NdNi₂P₂ (space group No. 139) | DFT (PBEsol) | net magnetic moment μ: 0.63 μB per atom
Al₂Co₂CuIrMn₂ (space group No. 115) | TASK | net magnetic moment μ: 1.25 μB per atom
Cl₅NiRb₂(100) slab (space group No. 107), thickness t = 7.0 Å | PBEsol+SOC | net magnetic moment μ: 0.12 μB per atom
Fe₁₃Si₂(100) slab (space group No. 12), thickness t = 11.3 Å | DFT (r2SCAN) | net magnetic moment μ: 2.25 μB per atom